Simulation summary

Crystal & Space group & Theory & Remark & ΔE_f [eV/atom] \\
\hline
Al2InBi3 & P6/mmm & PET-OMat-S (machine-learned potential) & - & 0.2 \\
In2 Ni1 O6 Sn1 & P-6m2, hexagonal & optB88-vdW & - & -1.4 \\
Ba1 Fe2 O6 Zr1 & R3, rhombohedral & SCAN & doubtful: it includes the strain energy of another functional's geometry & -2.6 \\
Cd1 Mg1 Se1 Te1 & Pmm2, orthorhombic & r2SCAN meta-GGA & - & -0.9 \\